| crystal | symmetry | case | method | remark | result |
|---|---|---|---|---|---|
| Cu3AlTe4 | P-43m | Sn substituting for Al, 1 in 4 | r2SCAN meta-GGA | - | electronic density of states near the Fermi level (within about 0.4 eV) 0.483 states/eV per atom |
| manganese gold oxide MnAuO3 | P2_1/m | - | HISS | not the ground state | m_e* 1.03 mₑ |